Computed values

Q: What does harmonic transition-state theory on rev-vdW-DF2 give for WO₂F₂(ads) → WO₂F(ads) + F(ads) on Si-terminated tetragonal WSi₂(112) (remark: this method missed its lab check on barriers; the barrier may be too low, as DFT didn't follow the whole path)?
A: The log10 of the forward rate constant in s⁻¹ (200 °C) is 8.4, the log10 of the forward rate constant in s⁻¹ (300 °C) is 9.1, the log10 of the forward rate constant in s⁻¹ (400 °C) is 9.6, the log10 of the backward rate constant in s⁻¹ (300 °C, per site at unit coverages) is 1.5 and the log10 of the reaction probability per collision from the gas (300 °C) is 0.0.